r2SCAN gives Li_{i} in ordered Hf0.5Zr0.5O2 in P2_1 (an ordered alloy) (remark: a lower state may be missing) a N_unpaired (q = +1) of 0.0 and a N_unpaired (q = 0) of 1. r2SCAN gives P_{Se} in ordered ZnSe0.25S0.75 in P-43m (an ordered alloy) (remark: the spin is unsure) a N_unpaired (q = 0) of 1 and a N_unpaired (q = -1) of 0.0.